Crystal, Space group, Method, Directional harmonic mean hole mass ⟨1/mh*⟩⁻¹ [m_0], Hill shear modulus [GPa], Hill-averaged Young's modulus [GPa], Maximum zone-centre vibrational frequency of the computational cell [1/cm], "Energy of mixing ΔE_mix (reference states: BeCu2SiS4 and BeAg2SiS4, both in space group I-42m) [meV atom⁻¹]", Isotropic Poisson ratio (VRH)
AgCuBeSiS4, I-4, BEEF-vdW, 0.633, 30.16, 79.41, 554.5, 23.21, 0.316